Simulation summary

crystal & space group & functional & result \\
\hline
tetragonal Am4NpO10 & I4/mmm & r²SCAN & magnetisation μ0M 1.37 T; spin polarization at the Fermi level 100 % \\
BaCo4B4 & P42/n & r²SCAN & magnetisation μ0M 0.24 T; spin polarization at the Fermi level 80 % \\
rhombohedral Ac2KS6U & R3 & r2SCAN+rVV10 & magnetisation μ0M 0.039 T \\
orthorhombic FeGa5Ir6 & Immm & r²SCAN & magnetisation μ0M 0.32 T; spin polarization at the Fermi level -38 % \\